Relaxed structures from a DFT study of these cases:
- a Ga dangling bond (backed by three N) with added O near the interface of Al2O3 on Al0.25Ga0.75N(0001)
- a Ga dangling bond (backed by three N) near the interface of Al2O3 on Al0.25Ga0.75N(0001)

They can include metastable forms and reference structures, such as a clean host or a free molecule. Learned potentials proposed many of the starting structures, and made any amorphous part.

A periodic cell (Al71Ga56H3N75O80, charge +1), relaxed in r2SCAN:
285
Lattice="11.4785 0 0 -0.4415 11.47 0 -0.3357 -0.4538 23.5157" pbc="T T T"
N 3.489 0.89 0.021
N 5.578 3.18 0.051
N 2.528 4 0.126
N 10.948 4.796 0.117
N 7.843 5.496 0.075
N 0.798 10.097 0.067
N 0.352 1.685 0.207
N 8.72 2.4 0.161
N 4.71 6.293 0.208
N 6.918 8.597 0.193
N 6.533 0.168 0.328
N 1.732 7.084 0.279
N 10.038 7.846 0.332
N 3.945 9.334 0.257
N 9.11 10.925 0.339
Al 5.172 1.462 0.732
Ga 2.178 2.181 0.726
Ga 7.347 3.722 0.693
Ga 10.471 3.009 0.754
Ga 4.321 4.466 0.768
Ga 1.218 5.255 0.803
Ga 9.57 6.001 0.81
Ga 6.538 6.765 0.781
Al 3.484 7.577 0.843
Ga 0.353 8.356 0.85
Ga 2.562 10.628 0.759
Ga 10.952 11.342 0.812
Al 8.28 0.723 0.89
Ga 8.665 9.095 0.903
Al 5.662 9.84 0.863
N 5.167 1.394 2.686
N 2.147 2.169 2.707
N 10.508 2.969 2.715
N 7.395 3.724 2.702
N 4.311 4.489 2.733
N 6.519 6.798 2.742
N 3.393 7.561 2.734
N 2.546 10.671 2.727
N 8.235 0.684 2.776
N 1.234 5.303 2.76
N 9.608 6.012 2.77
N 0.39 8.308 2.795
N 8.72 9.093 2.826
N 5.655 9.896 2.756
N 10.941 11.373 2.761
Al 6.497 0.186 3.348
Al 3.437 0.934 3.338
Ga 5.634 3.195 3.324
Ga 2.542 3.976 3.341
Ga 4.746 6.284 3.347
Ga 3.861 9.365 3.343
Ga 0.36 1.7 3.356
Ga 8.73 2.476 3.363
Ga 10.946 4.746 3.379
Ga 7.828 5.502 3.358
Al 1.677 7.045 3.369
Ga 10.066 7.805 3.376
Ga 6.945 8.579 3.401
Ga 0.804 10.116 3.393
Ga 9.158 10.892 3.397
N 6.519 0.18 5.264
N 3.402 0.898 5.263
N 0.307 1.722 5.325
N 8.779 2.47 5.342
N 5.644 3.214 5.295
N 2.539 3.974 5.3
N 10.925 4.699 5.346
N 7.808 5.54 5.322
N 4.789 6.313 5.309
N 1.66 7.034 5.271
N 10.033 7.833 5.333
N 3.833 9.387 5.301
N 0.822 10.127 5.346
N 6.982 8.559 5.359
N 9.165 10.838 5.368
Ga 8.282 0.677 5.934
Ga 5.167 1.434 5.903
Ga 2.094 2.193 5.944
Ga 7.411 3.735 5.925
Ga 4.313 4.508 5.886
Ga 1.22 5.255 5.943
Ga 9.607 6.02 5.913
Al 6.522 6.803 5.901
Ga 3.424 7.578 5.905
Ga 0.345 8.325 5.927
Al 8.73 9.072 5.918
Ga 5.624 9.86 5.904
Al 2.547 10.633 5.923
Ga -0.087 -0.082 5.955
Al 10.504 2.957 5.956
N 4.267 4.495 7.833
N 6.525 6.807 7.792
N 8.75 9.072 7.822
N 2.565 10.612 7.829
N -0.059 -0.053 7.929
N 5.156 1.449 7.872
N 2.051 2.227 7.931
N 10.488 2.898 7.885
N 7.444 3.698 7.904
N 1.251 5.226 7.922
N 9.622 6 7.861
N 3.429 7.622 7.861
N 0.349 8.317 7.88
N 5.575 9.869 7.867
N 8.284 0.691 7.959
Ga 5.62 3.245 8.448
Ga 4.75 6.3 8.409
Ga 6.954 8.609 8.429
Ga 6.466 0.178 8.471
Ga 3.384 0.925 8.519
Al 8.747 2.447 8.452
Al 2.567 3.972 8.476
Ga 10.919 4.723 8.517
Ga 7.843 5.542 8.46
Ga 1.679 7.052 8.496
Ga 10.072 7.773 8.493
Al 3.84 9.37 8.464
Ga 0.812 10.09 8.535
Ga 9.218 10.836 8.458
Al 0.33 1.688 8.554
N 4.76 6.288 10.332
N 8.775 2.73 10.41
N 5.577 3.292 10.384
N 2.642 3.986 10.385
N 7.814 5.615 10.405
N 10.094 7.724 10.441
N 6.93 8.721 10.37
N 3.83 9.409 10.364
N 9.253 10.771 10.446
N 6.407 0.18 10.506
N 3.369 0.898 10.495
N 0.294 1.678 10.506
N 10.917 4.716 10.487
N 1.698 7.048 10.469
N 0.846 10.053 10.501
Ga 8.203 0.281 10.906
Ga 1.255 5.23 10.902
Ga 7.302 3.877 10.972
Al 4.347 4.582 10.996
Ga 6.482 6.892 10.962
Ga 3.482 7.594 10.984
Ga 8.764 8.986 11
Al 5.536 9.852 11.002
Ga 5.093 1.559 11.073
Ga 2.084 2.245 11.083
Al 10.537 2.972 11.126
Ga 0.352 8.264 11.146
Al 2.544 10.604 11.12
Ga -0.038 -0.174 11.207
Ga 9.565 5.993 11.184
O 8.894 1.793 11.635
O 4.708 4.786 12.747
O 1.259 5.069 12.735
O 6.608 7.346 12.726
O 5.339 9.902 12.739
O 7.296 3.507 12.776
O 3.871 7.489 12.784
O 9.057 8.949 12.821
O 4.744 2.054 12.873
O 10.526 3.132 12.916
O 2.585 10.778 12.911
O 1.897 2.474 12.991
O 9.029 6.098 13.003
O 0.241 7.903 13.044
O -0.257 10.737 12.993
Al 8.801 2.865 13.617
Al 8.167 7.622 13.58
Al 5.679 3.439 13.657
Al 0.586 3.664 13.712
Al 5.332 8.282 13.718
Al 3.971 6.043 13.819
Al 0.862 6.426 13.807
Al 4.154 10.722 13.848
Al 3.32 2.193 14.012
Al 10.576 9.185 13.962
Al 1.142 11.166 14.198
O 8.658 1.22 14.374
O -0.318 5.355 14.601
O 2.412 6.216 14.698
O 5.545 0.392 14.802
Al 9.359 5.669 14.796
O 6.974 8.559 14.757
O 4.141 3.582 14.851
O 5.119 6.768 14.914
O 4.245 9.294 14.876
O 3.102 0.699 14.993
O 0.434 0.824 15.028
O 9.019 3.912 15.004
O 9.624 7.599 14.975
O 6.671 2.9 15.09
O 0.754 9.658 15.123
O 9.482 10.204 15.095
Al 10.147 0.472 15.162
Al 7.053 1.09 15.385
O 0.937 3.382 15.43
O 7.541 5.849 15.497
Al 8.02 9.549 15.84
Al 6.524 7.226 16.019
Al 7.51 4.127 16.157
Al 4.526 0.763 16.358
Al -0.083 4.753 16.352
O 7.302 11.043 16.368
Al 0.539 1.938 16.529
Al 2.355 6.374 16.466
Al 4.353 3.884 16.598
Al 4.037 9.034 16.573
O 10.239 1.358 16.662
O 9.757 5.677 16.784
O 2.516 8.121 16.755
Al 0.992 9.135 16.783
O 0.734 6.17 16.91
Al 9.666 7.465 16.905
O 6.162 1.338 17.014
O 8.002 8.168 16.97
O 3.826 2.279 17.13
O 5.939 4.445 17.22
O 5.318 7.944 17.225
O 3.268 5.128 17.312
O 10.805 8.792 17.292
O 3.955 10.671 17.296
O -0.207 3.41 17.544
O 8.485 3.711 17.654
Al 7.172 0.291 17.908
Al 9.604 2.388 17.931
O 1.486 1.312 17.956
O 1.567 9.82 18.371
O 8.495 1.103 18.634
Al 9.081 5.244 18.552
Al 3.292 2.249 18.817
O 9.729 7.098 18.837
Al 5.899 4.555 19.045
Al 5.069 7.586 18.952
Al 10.276 9.221 18.967
Al 1.514 -0.067 19.092
O 5.904 10.714 19.072
O 2.108 3.586 19.212
O 8.676 10.019 19.209
Al 4.083 10.582 19.215
O -0.64 10.932 19.174
Al 0.279 3.358 19.33
Al 2.927 5.223 19.26
O 4.654 5.923 19.318
O 3.744 8.74 19.262
O 1.692 6.567 19.37
O 3.391 0.54 19.462
O 10.556 2.058 19.459
O 4.799 3.198 19.525
O 10.646 4.838 19.491
Al 1.942 8.374 19.527
Al 9.84 0.396 19.569
O 7.533 5.125 19.576
Al -0.181 6.572 19.687
Al 7.101 9.615 19.73
O 6.496 8.019 19.811
O 0.109 8.43 19.946
O 1.573 -0.331 21.019
O 6.707 1.986 21.226
O 0.541 3.517 21.218
O 3.039 5.037 21.181
O 3.979 10.54 21.188
O 9.289 0.531 21.295
O 2.04 8.6 21.347
O 3.408 2.208 21.43
Al 5.225 2.854 21.42
O 5.791 4.676 21.431
O 8.928 3.764 21.475
Al 7.587 5.048 21.513
O 10.81 6.286 21.454
O 7.224 9.685 21.503
Al 3.175 0.383 21.551
O 8.013 6.845 21.61
O 4.816 7.562 21.601
O 10.015 9.2 21.627
Al 0.465 9.528 21.628
Al 10.587 4.461 21.71
Al 8.325 2.037 21.777
Al 2.232 3.552 21.757
Al 6.619 7.996 21.758
Al 4.466 5.813 21.852
Al 3.665 8.929 21.904
Al 9.625 7.46 22.017
Al 8.74 10.398 22.033
H 0.011 1.209 22.7
H 6.229 -0.301 22.817
H 1.36 6.651 22.773

A periodic cell (Al71Ga56H3N75O80, charge +1), relaxed in r2SCAN:
285
Lattice="11.4785 0 0 -0.4415 11.47 0 -0.3357 -0.4538 23.5157" pbc="T T T"
N 3.486 0.893 0.018
N 5.574 3.185 0.046
N 2.525 4.005 0.122
N 10.945 4.799 0.117
N 7.84 5.502 0.075
N 0.795 10.099 0.067
N 0.349 1.689 0.204
N 8.719 2.405 0.16
N 4.706 6.298 0.207
N 6.916 8.602 0.193
N 6.531 0.173 0.325
N 1.73 7.089 0.281
N 10.036 7.851 0.334
N 3.944 9.338 0.258
N 9.107 10.929 0.338
Al 5.168 1.465 0.729
Ga 2.174 2.185 0.722
Ga 7.346 3.727 0.691
Ga 10.47 3.013 0.754
Ga 4.316 4.473 0.767
Ga 1.216 5.261 0.802
Ga 9.568 6.007 0.811
Ga 6.535 6.772 0.782
Al 3.481 7.582 0.845
Ga 2.559 10.631 0.76
Ga 10.95 11.345 0.81
Al 8.278 0.727 0.888
Ga 0.35 8.361 0.855
Ga 8.662 9.1 0.905
Al 5.661 9.845 0.864
N 5.162 1.402 2.679
N 2.142 2.178 2.703
N 10.506 2.979 2.714
N 7.39 3.736 2.696
N 4.306 4.502 2.729
N 6.515 6.812 2.741
N 3.39 7.57 2.735
N 2.542 10.678 2.726
N 8.232 0.693 2.773
N 1.231 5.314 2.758
N 9.605 6.025 2.77
N 0.386 8.317 2.8
N 8.718 9.103 2.827
N 5.654 9.905 2.756
N 10.938 11.38 2.759
Al 6.493 0.196 3.345
Al 3.432 0.942 3.333
Ga 5.627 3.205 3.314
Ga 2.538 3.986 3.338
Ga 4.744 6.295 3.348
Ga 3.86 9.374 3.344
Ga 0.356 1.706 3.354
Ga 8.726 2.486 3.357
Ga 10.944 4.757 3.376
Ga 7.824 5.516 3.354
Al 1.675 7.054 3.373
Ga 10.062 7.818 3.384
Ga 6.946 8.591 3.408
Ga 0.8 10.125 3.397
Ga 9.155 10.902 3.399
N 6.513 0.195 5.258
N 3.393 0.908 5.255
N 0.302 1.729 5.32
N 8.773 2.489 5.333
N 5.632 3.23 5.278
N 2.533 3.988 5.296
N 10.921 4.717 5.342
N 7.805 5.563 5.313
N 4.79 6.33 5.311
N 1.66 7.047 5.275
N 10.028 7.853 5.343
N 3.834 9.4 5.302
N 6.987 8.579 5.368
N 0.817 10.139 5.351
N 9.161 10.855 5.368
Ga 8.275 0.696 5.928
Ga 5.157 1.45 5.889
Ga 2.087 2.205 5.938
Al 10.502 2.972 5.942
Ga 7.399 3.757 5.901
Ga 4.307 4.525 5.88
Ga 1.216 5.267 5.945
Ga 9.602 6.037 5.913
Al 6.523 6.823 5.905
Ga 3.423 7.593 5.911
Ga 0.344 8.336 5.935
Al 8.732 9.099 5.941
Ga 5.625 9.877 5.908
Al 2.545 10.642 5.922
Ga 11.384 -0.073 5.967
N 5.135 1.472 7.85
N 4.257 4.517 7.826
N 6.53 6.835 7.799
N 2.567 10.617 7.826
N -0.07 -0.048 7.945
N 8.263 0.735 7.942
N 2.041 2.241 7.922
N 10.495 2.917 7.861
N 7.418 3.735 7.86
N 1.247 5.238 7.926
N 9.618 6.022 7.86
N 3.432 7.639 7.869
N 0.352 8.323 7.887
N 8.762 9.122 7.856
N 5.583 9.891 7.871
Al 8.74 2.512 8.419
Ga 5.61 3.265 8.422
Ga 4.755 6.316 8.409
Ga 6.966 8.636 8.445
Ga 6.448 0.209 8.462
Ga 3.368 0.935 8.501
Al 0.322 1.697 8.546
Al 2.565 3.982 8.473
Ga 10.911 4.734 8.506
Ga 7.839 5.556 8.455
Ga 1.684 7.061 8.506
Ga 10.074 7.792 8.509
Al 3.854 9.386 8.474
Ga 0.816 10.093 8.54
Ga 9.179 10.912 8.498
N 8.75 2.59 10.32
N 4.776 6.295 10.332
N 5.587 3.299 10.365
N 2.653 3.986 10.387
N 7.822 5.594 10.412
N 6.964 8.73 10.383
N 3.89 9.422 10.374
N 6.354 0.249 10.48
N 3.32 0.898 10.473
N 0.287 1.671 10.5
N 10.887 4.68 10.479
N 1.715 7.028 10.481
N 10.107 7.711 10.454
N 0.914 10.015 10.5
N 9.39 10.744 10.518
Ga 7.989 0.998 10.897
Ga 7.356 3.829 10.914
Ga 1.24 5.208 10.893
Ga 5.014 1.58 11.031
Al 4.37 4.589 10.988
Ga 6.498 6.896 10.96
Ga 3.505 7.607 10.983
Ga 8.779 8.996 11.035
Al 5.615 9.906 11.012
Ga 2.059 2.252 11.074
Al 10.465 2.926 11.065
Al 2.589 10.594 11.12
Ga 0.078 -0.188 11.229
Ga 9.568 5.985 11.195
Ga 0.37 8.245 11.161
O 9.213 -0.01 11.729
O 7.324 3.242 12.693
O 4.766 4.763 12.748
O 1.182 4.993 12.718
O 6.627 7.327 12.728
O 5.385 9.899 12.745
O 4.69 2.036 12.847
O 3.905 7.48 12.781
O 9.116 8.873 12.835
O 10.392 2.991 12.874
O 2.631 10.78 12.913
O 1.85 2.433 12.984
O 9.008 6.037 13.024
O -0.173 10.673 12.995
O 0.265 7.852 13.056
Al 5.672 3.365 13.635
Al 8.183 7.591 13.587
Al 0.501 3.587 13.684
Al 5.361 8.276 13.714
Al 8.752 2.86 13.756
Al 4.013 6.033 13.808
Al 0.86 6.358 13.802
Al 4.194 10.706 13.831
Al 3.28 2.174 14.008
Al 10.609 9.156 13.96
Al 1.165 11.137 14.214
O 8.645 1.195 14.407
O -0.341 5.299 14.588
O 2.434 6.159 14.657
O 5.528 0.411 14.791
Al 9.361 5.668 14.83
O 6.994 8.537 14.758
O 4.156 3.53 14.85
O 5.131 6.76 14.924
O 4.277 9.29 14.874
O 3.074 0.702 15.017
O 0.426 0.788 15.021
O 9.635 7.561 14.994
O 6.722 2.903 15.055
O 9.038 3.916 15.078
O 0.772 9.629 15.136
O 9.494 10.174 15.094
Al 10.147 0.44 15.157
Al 7.05 1.058 15.39
O 0.9 3.337 15.402
O 7.543 5.834 15.527
Al 8.03 9.532 15.839
Al 6.533 7.223 16.03
Al 7.497 4.123 16.197
Al -0.08 4.726 16.343
Al 4.506 0.76 16.354
Al 2.377 6.357 16.426
O 7.284 11.014 16.368
Al 0.533 1.906 16.521
Al 4.344 3.863 16.597
Al 4.048 9.028 16.567
O 10.231 1.346 16.651
O 2.537 8.1 16.74
O 9.77 5.668 16.813
O 0.748 6.161 16.842
Al 1.003 9.102 16.79
Al 9.673 7.454 16.919
O 6.164 1.337 17
O 8.011 8.159 16.978
O 3.823 2.267 17.15
O 5.931 4.415 17.226
O 5.328 7.942 17.23
O 3.266 5.112 17.299
O 10.814 8.773 17.305
O 3.957 10.664 17.292
O -0.2 3.396 17.544
O 8.482 3.701 17.681
Al 7.165 0.283 17.905
O 1.472 1.284 17.944
Al 9.606 2.375 17.929
O 1.573 9.799 18.373
O 8.495 1.087 18.625
Al 9.086 5.236 18.566
Al 3.311 2.247 18.843
O 9.729 7.098 18.857
Al 5.069 7.581 18.953
Al 10.273 9.206 18.977
Al 1.512 -0.082 19.085
Al 5.897 4.549 19.056
O 5.898 10.711 19.073
O 2.111 3.576 19.212
O 8.674 10.011 19.211
Al 4.079 10.572 19.215
O -0.641 10.917 19.178
Al 0.279 3.345 19.33
Al 2.92 5.219 19.251
O 4.648 5.915 19.307
O 3.743 8.73 19.265
O 1.68 6.559 19.354
O 3.388 0.531 19.461
O 10.554 2.047 19.457
O 4.807 3.189 19.537
O 10.652 4.832 19.497
Al 1.943 8.364 19.535
Al 9.838 0.383 19.567
O 7.529 5.129 19.579
Al -0.184 6.569 19.703
Al 7.098 9.612 19.73
O 6.495 8.015 19.814
O 0.111 8.424 19.96
O 1.574 -0.341 21.016
O 6.706 1.983 21.23
O 0.538 3.509 21.218
O 3.035 5.038 21.174
O 3.977 10.535 21.188
O 9.286 0.528 21.293
O 3.403 2.205 21.423
Al 5.227 2.852 21.433
O 5.788 4.678 21.429
O 2.042 8.589 21.352
Al 3.172 0.378 21.549
O 8.925 3.764 21.474
Al 7.585 5.05 21.517
O 10.807 6.282 21.463
O 7.219 9.686 21.502
O 8.012 6.846 21.612
O 4.815 7.56 21.601
O 10.01 9.199 21.627
Al 0.464 9.523 21.629
Al 10.587 4.457 21.711
Al 8.325 2.036 21.777
Al 2.23 3.552 21.754
Al 6.617 7.997 21.759
Al 4.46 5.813 21.854
Al 3.665 8.927 21.907
Al 9.622 7.46 22.021
Al 8.736 10.397 22.033
H 0.005 1.212 22.698
H 6.228 -0.296 22.814
H 1.358 6.66 22.776

A periodic cell (Al71Ga56H3N75O80, charge +2, net moment 1 μB), relaxed in r2SCAN:
285
Lattice="11.4785 0 0 -0.4415 11.47 0 -0.3357 -0.4538 23.5157" pbc="T T T"
N 3.495 0.895 0.024
N 2.53 4.002 0.122
N 10.936 4.79 0.108
N 7.837 5.497 0.078
N 0.792 10.097 0.062
N 0.359 1.684 0.206
N 8.72 2.398 0.181
N 4.701 6.296 0.211
N 6.917 8.589 0.192
N 6.534 0.152 0.344
N 1.727 7.085 0.275
N 10.032 7.851 0.324
N 3.946 9.338 0.252
N 9.107 10.928 0.339
N 5.605 3.168 0.469
Ga 2.178 2.181 0.741
Al 5.153 1.364 0.821
Ga 10.484 3.003 0.762
Ga 7.439 3.749 0.779
Ga 4.263 4.525 0.829
Ga 1.202 5.261 0.8
Ga 9.573 6.014 0.812
Ga 6.536 6.769 0.795
Al 3.474 7.589 0.847
Ga 2.551 10.62 0.76
Ga 10.949 11.341 0.816
Al 8.28 0.715 0.91
Ga 0.345 8.358 0.853
Ga 8.662 9.096 0.909
Al 5.664 9.823 0.875
N 5.16 1.373 2.735
N 2.147 2.173 2.711
N 10.511 2.972 2.717
N 6.516 6.804 2.748
N 3.39 7.567 2.734
N 2.541 10.672 2.724
N 8.234 0.686 2.788
N 7.41 3.735 2.751
N 4.3 4.503 2.769
N 1.23 5.308 2.753
N 9.608 6.022 2.767
N 0.386 8.312 2.795
N 8.719 9.097 2.827
N 5.656 9.893 2.764
N 10.94 11.375 2.761
Ga 5.631 3.197 3.34
Al 6.505 0.173 3.379
Al 3.42 0.928 3.364
Ga 0.358 1.698 3.365
Ga 8.744 2.469 3.39
Ga 2.524 3.98 3.362
Ga 10.943 4.754 3.384
Ga 7.834 5.526 3.383
Ga 4.746 6.306 3.373
Al 1.674 7.05 3.375
Ga 10.065 7.815 3.391
Ga 6.951 8.585 3.42
Ga 3.86 9.37 3.355
Ga 0.799 10.117 3.403
Ga 9.16 10.893 3.412
N 6.519 0.185 5.278
N 3.39 0.901 5.272
N 0.305 1.723 5.325
N 5.635 3.224 5.292
N 2.532 3.983 5.308
N 10.923 4.712 5.344
N 7.809 5.562 5.328
N 4.792 6.329 5.323
N 1.661 7.042 5.274
N 10.03 7.849 5.345
N 3.835 9.396 5.306
N 8.779 2.481 5.35
N 6.991 8.574 5.374
N 0.819 10.133 5.352
N 9.165 10.849 5.374
Ga 8.281 0.687 5.947
Ga 5.159 1.441 5.902
Ga 7.404 3.753 5.913
Ga 4.308 4.521 5.891
Ga 9.608 6.035 5.925
Al 6.527 6.821 5.92
Ga 3.42 7.59 5.92
Ga 0.346 8.331 5.94
Ga 5.626 9.867 5.923
Al 2.544 10.634 5.934
Ga 11.387 -0.079 5.976
Ga 2.087 2.2 5.953
Al 10.509 2.968 5.955
Ga 1.216 5.266 5.955
Al 8.736 9.094 5.951
N 4.261 4.514 7.831
N 6.534 6.832 7.806
N 2.568 10.611 7.832
N -0.068 -0.052 7.949
N 8.268 0.731 7.95
N 5.138 1.467 7.856
N 2.044 2.238 7.929
N 10.501 2.915 7.867
N 7.424 3.732 7.866
N 1.251 5.236 7.93
N 9.623 6.019 7.866
N 3.433 7.635 7.87
N 0.355 8.319 7.888
N 8.765 9.119 7.862
N 5.586 9.884 7.878
Al 8.746 2.508 8.424
Ga 5.615 3.261 8.424
Ga 4.757 6.315 8.412
Ga 6.453 0.203 8.468
Ga 3.371 0.929 8.504
Al 2.568 3.979 8.478
Ga 10.916 4.732 8.511
Ga 7.843 5.555 8.459
Ga 1.686 7.059 8.511
Ga 10.077 7.791 8.514
Ga 6.97 8.633 8.454
Al 3.856 9.381 8.478
Ga 0.816 10.089 8.544
Ga 9.183 10.909 8.508
Al 0.326 1.692 8.553
N 8.759 2.587 10.322
N 4.778 6.295 10.33
N 5.595 3.296 10.363
N 2.658 3.983 10.388
N 7.826 5.594 10.413
N 6.967 8.726 10.388
N 3.892 9.417 10.373
N 6.361 0.244 10.481
N 3.325 0.895 10.473
N 0.292 1.667 10.503
N 10.894 4.68 10.481
N 1.717 7.026 10.482
N 10.11 7.713 10.456
N 0.912 10.014 10.5
N 9.391 10.743 10.526
Ga 7.994 0.996 10.9
Ga 7.364 3.828 10.905
Ga 1.247 5.207 10.892
Ga 5.022 1.574 11.02
Al 4.377 4.588 10.98
Ga 6.499 6.892 10.96
Ga 3.507 7.605 10.984
Ga 8.781 8.995 11.039
Al 5.616 9.902 11.011
Ga 2.064 2.248 11.069
Al 10.473 2.925 11.062
Al 2.589 10.588 11.111
Ga 0.079 -0.19 11.234
Ga 9.575 5.988 11.188
Ga 0.373 8.245 11.159
O 9.217 -0.008 11.737
O 7.342 3.24 12.684
O 4.789 4.771 12.732
O 1.198 4.996 12.719
O 6.618 7.321 12.73
O 5.378 9.893 12.741
O 4.705 2.03 12.837
O 3.898 7.472 12.784
O 9.108 8.872 12.839
O 10.41 2.994 12.871
O 2.623 10.764 12.899
O 1.855 2.429 12.983
O 9.02 6.049 13.015
O -0.181 10.676 13.004
O 0.27 7.858 13.053
Al 5.686 3.369 13.607
Al 8.17 7.588 13.583
Al 8.774 2.864 13.74
Al 0.517 3.59 13.676
Al 5.35 8.276 13.707
Al 4.019 6.022 13.804
Al 0.876 6.368 13.792
Al 4.185 10.708 13.816
Al 3.295 2.168 13.985
Al 10.602 9.147 13.96
Al 1.169 11.125 14.204
O 8.663 1.204 14.407
O -0.324 5.318 14.592
O 2.438 6.162 14.663
O 5.554 0.4 14.77
O 4.154 3.552 14.805
Al 9.382 5.687 14.803
O 6.988 8.546 14.755
O 5.127 6.76 14.927
O 4.263 9.295 14.867
O 3.099 0.677 14.979
O 0.438 0.779 15.04
O 6.729 2.909 15.038
O 9.659 7.574 14.993
O 9.058 3.928 15.061
O 0.78 9.627 15.142
O 9.496 10.172 15.1
Al 10.154 0.433 15.155
Al 7.065 1.068 15.373
O 0.888 3.34 15.403
O 7.57 5.864 15.475
Al 8.025 9.537 15.834
Al 6.534 7.227 16.014
Al 7.523 4.148 16.139
Al 4.531 0.742 16.305
Al -0.085 4.733 16.34
Al 2.374 6.358 16.427
O 7.292 11.025 16.367
Al 0.508 1.916 16.504
Al 4.348 3.873 16.542
Al 4.043 9.031 16.556
O 10.228 1.337 16.663
O 9.769 5.679 16.818
O 2.533 8.1 16.761
Al 1.003 9.11 16.795
O 0.754 6.147 16.874
Al 9.678 7.467 16.905
O 6.159 1.345 16.983
O 3.802 2.261 17.031
O 8.013 8.161 16.972
O 5.938 4.489 17.11
O 5.333 7.961 17.222
O 3.266 5.097 17.288
O 10.817 8.782 17.32
O 3.949 10.673 17.284
O -0.211 3.396 17.545
O 8.464 3.715 17.662
Al 7.159 0.291 17.891
Al 9.589 2.386 17.924
O 1.498 1.294 17.95
O 1.575 9.815 18.385
O 8.467 1.115 18.638
Al 3.08 2.169 18.612
Al 9.076 5.254 18.553
Al 5.903 4.637 18.897
O 9.725 7.109 18.867
Al 5.068 7.612 18.943
Al 10.257 9.203 18.99
Al 1.496 -0.099 19.124
O 5.888 10.736 19.073
O 2.087 3.566 19.187
Al 2.929 5.208 19.22
O 8.66 10.031 19.211
Al 4.066 10.591 19.2
O -0.653 10.925 19.2
O 4.809 3.255 19.322
Al 0.251 3.364 19.338
O 4.655 5.941 19.271
O 3.742 8.748 19.27
O 1.684 6.554 19.362
O 3.382 0.576 19.463
O 10.55 2.046 19.453
O 10.626 4.832 19.508
Al 1.945 8.361 19.534
Al 9.814 0.392 19.57
O 7.497 5.139 19.558
Al -0.184 6.573 19.705
Al 7.083 9.634 19.736
O 6.491 8.032 19.813
O 0.114 8.43 19.964
O 1.592 -0.319 21.031
Al 5.188 2.894 21.011
O 3.051 5.024 21.14
O 0.549 3.517 21.218
O 3.98 10.548 21.178
O 9.231 0.54 21.293
O 6.599 1.991 21.366
O 2.045 8.599 21.35
O 3.525 2.256 21.476
O 8.889 3.747 21.465
O 5.749 4.617 21.456
Al 7.553 5.035 21.515
O 10.798 6.279 21.462
O 7.206 9.689 21.509
Al 3.21 0.401 21.556
O 7.994 6.828 21.608
O 4.812 7.546 21.599
O 9.997 9.202 21.616
Al 0.466 9.526 21.63
Al 10.57 4.451 21.702
Al 8.276 2.036 21.808
Al 2.249 3.559 21.757
Al 6.612 7.994 21.756
Al 4.453 5.802 21.86
Al 3.67 8.931 21.897
Al 9.609 7.457 22.011
Al 8.724 10.401 22.036
H 0.02 1.209 22.699
H 6.212 -0.304 22.833
H 1.352 6.659 22.77
